Computed values

r²SCAN+rVV10 shifted to the HSE06 gap run on triclinic C22H24O16Sm2 (P-1, no. 2) finished: refractive index at long wavelengths = 1.71, electronic permittivity = 2.92, refractive index at 589 nm = 1.74, birefringence at long wavelengths = 0.220, birefringence at 589 nm = 0.253, Abbe number = 27
r²SCAN+U shifted to the HSE06 gap run on rhombohedral Li2MnGe3O8 (R-3m, no. 166) finished: refractive index at long wavelengths = 1.81, electronic permittivity = 3.26, refractive index at 589 nm = 1.83, birefringence at long wavelengths = 0.012, birefringence at 589 nm = 0.011, Abbe number = 49
r²SCAN+rVV10 shifted to the HSE06 gap run on rhombohedral GaS (R3m, no. 160) finished: refractive index at long wavelengths = 2.49, electronic permittivity = 6.20, refractive index at 589 nm = 2.63, birefringence at long wavelengths = 0.047, birefringence at 589 nm = 0.020, onset of direct absorption at 1 per μm = 2.92 eV; vs lab value: GaS (P63/mmc): refractive index = 2.715 (at 633 nm); GaS (hexagonal, P63/mmc): electronic permittivity = 6.7 (in the basal plane)
r²SCAN shifted to the HSE06 gap run on BaZn2(PO4)2 (P21/c) finished: refractive index at long wavelengths = 1.60, electronic permittivity = 2.58, refractive index at 589 nm = 1.62, birefringence at long wavelengths = 0.007, birefringence at 589 nm = 0.008, Abbe number = 70
r²SCAN+rVV10 shifted to the HSE06 gap run on orthorhombic AmIBr (Pnma, no. 62) finished: refractive index at long wavelengths = 2.27, electronic permittivity = 5.15, refractive index at 589 nm = 2.45, birefringence at long wavelengths = 0.028, birefringence at 589 nm = 0.057, onset of direct absorption at 1 per μm = 2.24 eV
r²SCAN+rVV10 shifted to the HSE06 gap run on monoclinic K6AlP3 (P21/m, no. 11) finished: refractive index at long wavelengths = 2.36, electronic permittivity = 5.57, refractive index at 589 nm = 2.82, birefringence at long wavelengths = 0.262, birefringence at 589 nm = 0.609, onset of direct absorption at 1 per μm = 1.82 eV
r²SCAN+rVV10 shifted to the HSE06 gap run on monoclinic Cs2Na2CeSe4 (C2/m, no. 12) finished: refractive index at long wavelengths = 2.23, electronic permittivity = 4.97, refractive index at 589 nm = 2.76, birefringence at long wavelengths = 0.166, birefringence at 589 nm = 0.681, onset of direct absorption at 1 per μm = 2.08 eV
r²SCAN+rVV10 shifted to the HSE06 gap run on C7H7Cl2NO2S (P-1) finished: refractive index at long wavelengths = 1.76, electronic permittivity = 3.11, refractive index at 589 nm = 1.80, birefringence at long wavelengths = 0.355, birefringence at 589 nm = 0.396, Abbe number = 27
r²SCAN shifted to the HSE06 gap run on orthorhombic Rb2KCuO2 (Pnnm, no. 58) finished: refractive index at long wavelengths = 1.78, electronic permittivity = 3.17, refractive index at 589 nm = 1.84, birefringence at long wavelengths = 0.040, birefringence at 589 nm = 0.053, Abbe number = 16
r²SCAN shifted to the HSE06 gap run on orthorhombic Ca3Sn2O7 (Cmcm, no. 63) finished: refractive index at long wavelengths = 1.88, electronic permittivity = 3.52, refractive index at 589 nm = 1.91, birefringence at long wavelengths = 0.034, birefringence at 589 nm = 0.035, Abbe number = 38
r²SCAN shifted to the HSE06 gap run on Sr3N2 (Ia-3) finished: refractive index at long wavelengths = 2.40, electronic permittivity = 5.74, refractive index at 589 nm = 2.84, onset of direct absorption at 1 per μm = 2.01 eV, theoretical onset above band gap = 0.81 eV, onset of direct absorption at 10 per μm = 2.70 eV
r²SCAN+rVV10 shifted to the HSE06 gap run on tetragonal Ba8Bi5F (I-4, no. 82) finished: refractive index at long wavelengths = 3.14, electronic permittivity = 9.84, refractive index at 589 nm = 3.54, birefringence at long wavelengths = 0.160, birefringence at 589 nm = 0.150, onset of direct absorption at 1 per μm = 1.13 eV
r²SCAN+U shifted to the HSE06 gap run on orthorhombic SrCeO2Br (Cmc21, no. 36) finished: refractive index at long wavelengths = 1.87, electronic permittivity = 3.50, refractive index at 589 nm = 1.92, birefringence at long wavelengths = 0.072, birefringence at 589 nm = 0.089, onset of direct absorption at 1 per μm = 2.87 eV
r²SCAN shifted to the HSE06 gap run on rhombohedral Ba3(AsO4)2 (R-3m, no. 166) finished: refractive index at long wavelengths = 1.79, electronic permittivity = 3.22, refractive index at 589 nm = 1.81, birefringence at long wavelengths = 0.013, birefringence at 589 nm = 0.013, Abbe number = 55
r²SCAN+U shifted to the HSE06 gap run on rhombohedral CaCoF6 (R-3, no. 148) finished: refractive index at long wavelengths = 1.64, electronic permittivity = 2.70, refractive index at 589 nm = 1.68, birefringence at long wavelengths = 0.004, birefringence at 589 nm = 0.005, Abbe number = 23
r²SCAN+rVV10 shifted to the HSE06 gap run on triclinic C11H13Cl2N3OPt (P-1, no. 2) finished: refractive index at long wavelengths = 1.84, electronic permittivity = 3.39, refractive index at 589 nm = 1.91, birefringence at long wavelengths = 0.416, birefringence at 589 nm = 0.479, Abbe number = 16